## copper(II) tantalate (P-1)
PBEsol results
remark: doubtful: the cells may differ in a second way, such as a distortion that only some of them made, so their differences needn't come from the stated change
calculated band gap: 0.2 eV
measured: CuTa2O6 (phase not stated): band gap 2.4 eV (approximate)

## Be6NiZn (R-3m)
HSE06 results
average DOS within approximately ±0.2 eV of the Fermi level: 0.156 states/eV per atom

## Mn2Fe3Ni7 (F222)
HSE06 results
average DOS within approximately ±0.4 eV of the Fermi level: 0.237 states/eV per atom
spin polarisation near the Fermi level: -8.57 %
largest on-site spin moment: 3.890 μB

## ZrAg4 (Immm)
HSE06 results
average DOS within approximately ±0.2 eV of the Fermi level: 0.373 states/eV per atom

## Zn2Cr3GaSe8 (R-3m), neutral Ga interstitial, 28-atom cell, from the pure elements
vdW-DF2 results
remark: not the ground state; doubtful: it includes the strain energy of another functional's geometry
defect formation energy: 2.6 eV

## CaZn3Ga (I4mm), Hg(Ga), 1 in 5
HISS results
average DOS within approximately ±0.4 eV of the Fermi level: 0.338 states/eV per atom

## TaMoSi2C4 (P3m1)
PET-OMat-S (machine-learned potential) results
lowest ω_opt(Γ) (< 0 if imaginary): 69.10 cm^-1

## delta′-Ti2N (I41/amd), Nb substituting for Ti, 1 in 20
PET-MAD-S 1.6 (machine-learned potential) results
energy of substitution: 0.7 eV

## inverse perovskite Sc3InN, Pd(In), 14.3% Pd
r2SCAN results
unit-cell parameter a: 4.453 angstrom
average distance from the dopant site to its 12 nearest neighbors: 3.084 angstrom
lattice volume change on a per-atom basis: -0.686 %

## Ir4Pt4Cu3Ni3 (P1)
r²SCAN+rVV10 results
formation energy from the elements: 0.0 eV/atom

## Ta7Mo (P2/m)
HSE06 results
average DOS within approximately ±0.4 eV of the Fermi level: 0.938 states/eV per atom

## germanous oxide (Pmn2_1), free-standing 2D crystal, 1 layer
LDA results
conduction band minimum below the vacuum level: 3.2 eV

## ZrTiSnS6 (R3), sheet, 2 layers
LDA results
remark: doubtful: the cells may differ in a second way, such as a distortion that only some of them made, so their differences needn't come from the stated change
ionization potential (IP): 6.7 eV

## (001) Ta11Ru surface (Immm), 13.7 Å film
r2SCAN results
work function Φ: 4.8 eV

## RuCoCu2 (P4/mmm), (110) surface, 8.8 Å film
PBEsol results
net magnetization: 0.6 μB/atom

## (100) Ru2Co3 surface (C2/m), 3.6 Å film
PBEsol+DMFT results
max. long-lived d moment (PM state): 1.336 μB
largest instantaneous d-electron local moment: 1.807 μB
m*/m_band: 3.071

## CaCuO2 (P4/mmm), F substituting for O, 1 in 16
r2SCAN results
energy of substitution: -1.4 eV

## ZrTi2TaN4 (P2/m), Pb(Zr), 1 in 4
r²SCAN+SOC results
energy of substitution: 8.2 eV

## CaRhSi (P4/nmm), In(Si), 1 in 8
PET-OMat-S (machine-learned potential) results
energy of substitution: 1.0 eV

## Mg3AuZn8 (Cm)
PBEsol results
average DOS within approximately ±0.4 eV of the Fermi level: 0.235 states/eV per atom

## Ca3La3Pd4 (C2), Pt(Pd) (site 1 of 3), 1 in 12
r²SCAN+SOC results
remark: doubtful: it includes the strain energy of another functional's geometry
energy of substitution: -0.8 eV

## Sc5ZrRh6 (C2/m), Ag substituting for Rh (next to 6 Sc and 2 Zr), 1 in 18
r2SCAN results
unit-cell parameter a: 4.596 angstrom
unit-cell parameter b: 13.75 angstrom
lattice parameter c: 6.436 angstrom
average distance from the dopant site to its 8 nearest neighbors: 2.858 angstrom
lattice volume change on a per-atom basis: 0.939 %

## InSbSe2 (R-3m), (11-20) surface, 6.2 Å film
LDA results
work function Φ: 4.2 eV

## (110) Y5Ag surface (P4/mmm), 10.0 Å film
PBEsol results
E_surf: 1.0 J/m^2